LDA gives a Sb-on-Bi substitution (3-fold site) in Bi$_{4}$As$_{3}$ (space group R-3m) (1 out of 16) (remark: doubtful: it relaxed to a cell whose proportions differ from the given one's by over 8%) an energy of substitution of 0.0 eV.

GAM gives an In-on-Al substitution in Co$_{2}$AlSi$_{2}$ (space group P-3m1) (1 out of 9) an energy of substitution of 2.1 eV.

PET-OMat-S+D3(BJ) (machine-learned potential) gives a Sb-on-Zn substitution (site 1 of 5) in MgZn$_{5}$SSe$_{5}$ (space group Cm) (1 out of 15) an energy of substitution of 2.7 eV.

HSE06 predicts that Ge substituting for P (site 5 of 5) in InGa2B2P5 (space group R3m) (1 in 15) (remark: doubtful: it includes the strain energy of another functional's geometry) has an energy of substitution of 1.7 eV.

SCAN+rVV10 predicts that an Al-on-Si substitution in SiBiSe$_{3}$ (space group R-3) (1 out of 6) (remark: doubtful: it includes the strain energy of another functional's geometry) has an energy of substitution of -0.1 eV.

PET-OMat-S (machine-learned potential) predicts that Ta substituting for Mo (8-fold site) in V4Mo3Co (space group P4/mmm) (1 in 12) has an energy of substitution of 0.3 eV.

LDA gives a Si-on-C substitution in Y$_{2}$CS (space group P6$_{3}$/mmc) (1 out of 8) (remark: doubtful: it includes the strain energy of another functional's geometry) an energy of substitution of 0.8 eV.

PBEsol gives P substituting for Se (next to 1 Ag and 3 Pt) in Pt2AgSe4 (space group P2/m) (1 in 16) an energy of substitution of 0.3 eV.

r2SCAN+SOC gives In substituting for Ge (5-fold site) in CaPdPtGe2 (space group Cmme) (1 in 12) (remark: doubtful: it includes the strain energy of another functional's geometry) an energy of substitution of 0.3 eV.

r2SCAN+SOC predicts that a Ga-on-Ge substitution in skutterudite SrPt$_{4}$Ge$_{12}$ (1 out of 24) (remark: doubtful: it includes the strain energy of another functional's geometry) has an energy of substitution of 0.0 eV.

r2SCAN predicts that a Ta-on-Ag substitution in AgNCO (space group P2$_{1}$/m) (1 out of 8) (remark: doubtful: it includes the strain energy of another functional's geometry) has an energy of substitution of 2.3 eV.

PET-OMAD-S (machine-learned potential) gives Sr substituting for Ca in Ca2PdAl3 (space group P63/mmc) (1 in 12) an energy of substitution of 0.4 eV.

r2SCAN+D4 gives P substituting for S (site 1 of 2) in Cu2CdSiS3Te (space group Cm) (1 in 12) an energy of substitution of 1.4 eV.

PBEsol predicts that an Al-on-Si substitution in TaIrSi (space group Pnma) (1 out of 8) has an energy of substitution of 1.0 eV.

r2SCAN+rVV10 predicts that a Br-on-Te substitution in Y$_{10}$In$_{3}$Te$_{3}$ (space group P-62m) (1 out of 6) has an energy of substitution of 1.0 eV.

PET-MAD-S 1.6 (machine-learned potential) gives a Hg-on-Ga substitution (5-fold site) in Ca$_{2}$CuGa$_{3}$Al$_{4}$ (space group C222) (1 out of 9) an energy of substitution of 0.2 eV.